r2SCAN+rVV10 gives the reaction O-Sb(OEt)2* + H2O + H2O → O-Sb(OH)(OEt)* + EtOH + H2O (co-reactant's ligand exchange; following O-H* + Sb(OEt)3 → O-Sb(OEt)2* + EtOH; the grafted Sb is bonded to one O of the surface) on low-cristobalite SiO2(101) with 4.9 single silanol groups per square nanometre (1.63 nm² supercell) (remark: not checked against measurements) a co-adsorption energy of both molecules before reaction (negative if bound) of -1.38 eV, a reaction energy (from the separated reactants to the separated products) of 0.25 eV, a reaction energy (from the separated reactants to the separated products, at the best site found) of 0.10 eV, a reaction energy (from the separated reactants to the adsorbed products, before desorption) of -0.72 eV and a desorption energy of both gaseous products of 0.97 eV.